Calculated properties

| crystal | space group | system | functional | remark | result |
|---|---|---|---|---|---|
| diamond cubic silicon | - | substitutional bismuth paired with interstitial carbon, charge state +1 | r2SCAN meta-GGA | such values missed their lab check; one k-point can split like atoms by about 0.3 eV; the frozen core may make Si's shifts 10 to 20% too large | mean initial-state Si 2p binding energy shift of 2 atoms at 4.8 Å from the defect centre, relative to the pristine crystal -0.01 eV; Si 2p binding energy shift relative to defect-free bulk in the initial-state approximation (single atom 6.0 Å from the defect centre) 0.36 eV |
| α-quartz silica | - | sulfur dopant on an oxygen site, charge state 0 | r2SCAN meta-GGA | such values missed their lab check; the frozen core may make Si's shifts 10 to 20% too large | Si 2p binding energy shift from the defect-free crystal in the initial-state approximation, for one atom 2.1 Å from the defect centre (lower value of 2 site types at this distance) -0.01 eV; initial-state Si 2p core-level binding energy shift relative to the pristine crystal for an atom 2.1 Å from the defect center (higher value of 2 inequivalent site types at that distance) 0.07 eV; Si 2p binding energy shift relative to defect-free bulk in the initial-state approximation (single atom 3.2 Å from the defect centre) 0.02 eV; Si 2p binding energy shift relative to defect-free bulk in the initial-state approximation (single atom 3.5 Å from the defect centre) 0.06 eV; Si 2p binding energy shift relative to defect-free bulk in the initial-state approximation (single atom 4.4 Å from the defect centre) 0.08 eV |
| beta-silicon nitride | P6_3/m | phosphorus dopant on a silicon site, charge state -1 | r2SCAN meta-GGA | such values missed their lab check | Si 2p binding energy shift relative to defect-free bulk in the initial-state approximation (single atom 3.5 Å from the defect centre) -1.50 eV; N 1s binding energy shift relative to defect-free bulk in the initial-state approximation (single atom 3.6 Å from the defect centre) -0.78 eV; Si 2p binding energy shift relative to defect-free bulk in the initial-state approximation (single atom 3.6 Å from the defect centre) -1.52 eV; N 1s binding energy shift relative to defect-free bulk in the initial-state approximation (single atom 3.7 Å from the defect centre) -0.32 eV; N 1s binding energy shift relative to defect-free bulk in the initial-state approximation (single atom 4.0 Å from the defect centre) -0.71 eV; mean initial-state N 1s binding energy shift of 2 atoms at 4.8 Å from the defect centre, relative to the pristine crystal -0.74 eV |
| 4H-silicon carbide | - | boron dopant on a silicon site paired with a vacancy on the carbon sublattice, 4H polytype, +1 charge state, C site with 4 Si neighbors at 1.88–1.90 Å and Si site with 4 C neighbors at 1.89–1.90 Å | r2SCAN meta-GGA | such values missed their lab check; the frozen core may make Si's shifts 10 to 20% too large | mean initial-state Si 2p binding energy shift of 3 atoms at 2.6 Å from the defect centre, relative to the pristine crystal 0.94 eV; mean initial-state Si 2p binding energy shift of 3 atoms at 3.7 Å from the defect centre, relative to the pristine crystal 0.32 eV |